Calculated properties

[r2SCAN] LiYCo4 (F-43m): highest magnetic moment on any atom = 1.79 μB, magnetisation μ0M = 0.81 T, magnitude of the spin polarization at the Fermi level = 65 %, energy change from FM to the most stable non-FM ordering = 93.4 meV per magnetic atom
[r2SCAN] potassium copper telluride (KCu2Te2) (P63/mmc): theoretical energy band gap = 0.00 eV
[r2SCAN] PmAu5Zn (P42/mmc): E_f = -0.50 eV per atom
[r2SCAN+D4] BiCl3 (P21/m): E_f = -1.20 eV per atom; vs expt.: BiCl3 (phase not stated): formation enthalpy = -379.1 kJ/mol (298 K)